DFT results

Task: estimate the RPBE//r²SCAN+rVV10 result for the etch step *TaOF + *F → TaOF2(g) (the Ta is an adatom, and takes F from the terrace) on Ta(110) at a terrace loading of 3.3 F/nm² (1.23 nm² cell) (remark: not checked against measurements; its electronic state is in doubt).
Answer: ΔE_rxn (to adsorbed products) 0.96 eV